Simulation summary

According to PBEsol+DMFT, a (100) slab of BaMoFeP2 [No. 119] (film thickness 3.9 Å) has a largest long-lived d-shell local moment in the paramagnetic state of 1.990 μB and a largest instantaneous d-electron local moment of 2.344 μB.

According to TM, Zn substituting for Pt in NbMo5Pt2 [P-4m2] (1 in 8) (remark: doubtful: it includes the strain energy of another functional's geometry) has a substitution energy of 0.5 eV.